First-principles data

Crystal  Space group  Theory  Result
Zr5InBi3  P63/mcm  DFT-r2SCAN  D(E_F) with spin-orbit interaction 0.31 per eV per atom
Zr2CoRh  P21/m  DFT-r2SCAN  average QTAIM charge of Zr 1.46 e; average QTAIM charge of Co -1.35 e; average QTAIM charge of Rh -1.58 e
Tl3CuMn2Cl8  P-3m1, No. 164  r2SCAN+U+rVV10  NN Mn–Cl separation 2.30 angstrom; NN Cu–Cl separation 2.50 angstrom; NN Tl–Cl separation 2.97 angstrom
C8H8N4O2S  Cc, No. 9  r2SCAN + SOC  spin-orbit-induced spin splitting in the valence band 0.00 meV; spin splitting Δ_CB 0.00 meV